crystal; symmetry; case; theory; remark; E_vac − EF [eV]
Co3Si; Cmcm; (110) surface, 14.2 Å film; BLYP; -; 3.84
Pd2P; Fm-3m; (311) surface, 8.5 Å film; vdW-DF3-opt2; -; 5.04
tetragonal BaCuAlSi2 (barium copper aluminum silicide); I-4m2, #119; (100) facet, 8.7-Å-thick slab; HSE06 hybrid DFT; -; 3.27
hexagonal SrPdSb (strontium palladium antimonide); P63/mmc, #194; (11-20) facet, 4.5-Å-thick slab; HSE06 hybrid DFT; -; 4.16
tetragonal CaPdAgSi2 (calcium palladium silver silicide); I-4m2, #119; (100) facet, 10.5-Å-thick slab; r2SCAN meta-GGA; -; 4.11
monoclinic intermetallic CoNi5; P2/m, #10; (001) facet, 6.0-Å-thick slab; GGA-PBEsol; -; 5.09
tetragonal intermetallic Ti2NiAu; P4mm, #99; (110) facet, 11.1-Å-thick slab; BEEF-vdW; -; 4.55
tetragonal intermetallic WCo3Al2; P4/mmm, #123; (101) facet, 5.3-Å-thick slab; optB88-vdW; -; 4.02
Ti4C; R-3m; (10-11) surface, 7.7 Å film; GGA-PBEsol; -; 3.30
Y6N5F; C2/m; (010) surface, 5.2 Å film; HSE06 hybrid DFT; -; 2.64
hexagonal Mn3Ge (manganese germanide); P63/mmc, #194; (10-11) facet, 6.0-Å-thick slab; r2SCAN meta-GGA; doubtful; 3.95
monoclinic intermetallic Sr2AgAl; P21/m, #11; (010) facet, 11.6-Å-thick slab; DFT-LDA; -; 2.95
V4Cr5; I4/mmm; (100) surface, 8.6 Å film; HSEsol; -; 3.76
tetragonal intermetallic Nb6NiCu; I4/mmm, #139; (100) facet, 6.9-Å-thick slab; HSE06 hybrid DFT; -; 4.40
cubic cesium hexabromotungstate(IV) (Cs2WBr6); Fm-3m, #225; (111) facet, 12.2-Å-thick slab; r2SCAN meta-GGA; -; 4.10
cubic intermetallic MgIr2In; Fm-3m, #225; (110) facet, 11.1-Å-thick slab; GGA-PBEsol; -; 4.66
tetragonal intermetallic TiCoNiCu; P4mm, #99; (110) facet, 4.2-Å-thick slab; r2SCAN meta-GGA; doubtful; 4.38
rhombohedral intermetallic Pt2NiAg; R-3m, #166; (11-20) facet, 8.2-Å-thick slab; HSE06 hybrid DFT; -; 4.45
tetragonal intermetallic RuRhNi2; I-4m2, #119; (100) facet, 3.6-Å-thick slab; GGA-PBEsol; -; 5.16
BaGeAs; -; thin (11-20)-oriented layer, approx. thickness 9 Å, P instead of the outermost As; HSE06 hybrid DFT; -; 3.10
tetragonal intermetallic TaRu2In; P4/mmm, #123; (110) facet, 6.7-Å-thick slab; GGA-PBEsol; -; 4.69
tetragonal intermetallic CoNiCu; P4/nmm, #129; (100) facet, 4.9-Å-thick slab; SCAN+rVV10; -; 4.44
tetragonal intermetallic Zr4RuRh; P4/mmm, #123; (101) facet, 6.2-Å-thick slab; r²SCAN+SOC; -; 2.91
intermetallic BaAg3In; -; thin (100)-oriented layer, film thickness ~8 Å; r2SCAN meta-GGA; -; 3.57